Compound  Space group  Case  Method  Remark  Result
GaCaSr  P4/nmm  -  DFT-HSE06  without LO-TO splitting  ω_max(Γ) 211 cm-1
LaSc2Ga2  I4/mmm  -  DFT-PBEsol  -  wavenumber of the lowest-lying optical phonon at the Brillouin zone centre (negative if imaginary) 107.3 cm-1
Ga4CO4  I-4  +1.5% [110] uniaxial strain  DFT-PBEsol  -  volume 13.0 Å³ per atom
Ga2Zn2Pt2Al  R-3m  -  TM  doubtful: it includes the strain energy of another functional's geometry  heat of formation -0.40 eV atom⁻¹
Ni2PdCo  R3m  -  DFT-PBEsol  -  volume 11.6 Å³ per atom
AlCu2Rh  P4mm  -  DFT-PBEsol  -  bulk resistivity at room temperature 10.9 uOhm cm
Sc2PdCu  P4/mmm  -  DFT-PBEsol  doubtful  bulk resistivity at room temperature 17.9 uOhm cm
Al2MgS4  R-3m  -  r²SCAN+rVV10  doubtful: it includes the strain energy of another functional's geometry  heat of formation -1.43 eV atom⁻¹